crystal  space group  theory  bulk modulus [GPa]
Fe$_4$Co$_3$Ga  P4/mbm  r2SCAN  181
Ba$_5$Ir$_2$O$_{10}$  C222$_1$  r2SCAN  67